Calculated properties

Formula  Space group  Theory  Remark  Result
Cs2Sr3Ti4O11F2 (100)  Fmm2  r²SCAN  -  ionization energy 2.81 eV
LuHfTaN4  Cmc21  r²SCAN  -  density 11.76 g/cm³; energy above competing phases -23 meV/atom; cohesive energy 7.13 eV/atom
La2Ti2Si2O11  P21/c  r²SCAN  -  bulk modulus 116 GPa
Na2MgSnSe4  P4/nbm  r²SCAN+rVV10  -  formation energy -1.04 eV per atom
CsPt2Te3  P-3m1  r²SCAN+rVV10  -  volume 33.2 Å³ per atom
NiIrGe2  P21/c  r²SCAN+rVV10  -  density 11.40 g/cm³; energy above competing phases -37 meV/atom; cohesive energy 5.52 eV/atom; states at Fermi level 0.18 per eV per atom
PbSc7In7ZrF48  P1  r²SCAN0  -  formation energy -3.62 eV per atom
Mg7Co2O9  I4/mmm  a search for hops corrected in HSE06 (with a learned potential, which alone relaxed some or all structures)  here with no correction for the supercell's size  migration barrier for O by vacancies along the easiest path, by HSE06 2.16 eV
NaGeP  P63mc  HSE06  -  calculated least direct gap 1.98 eV
K4Zn2OS3  Cm  HSE06  -  calculated least direct gap 3.52 eV; density 2.75 g/cm³; energy above competing phases 50 meV/atom
CsRbPdGe2  P-1  r²SCAN+rVV10  -  density 5.01 g/cm³; energy above competing phases 117 meV/atom; cohesive energy 3.07 eV/atom; states at Fermi level 0.43 per eV per atom
In2Cr2Ti4N5  P-3m1  r²SCAN  -  density 6.46 g/cm³; energy above competing phases 57 meV/atom; cohesive energy 5.46 eV/atom; states at Fermi level 0.37 per eV per atom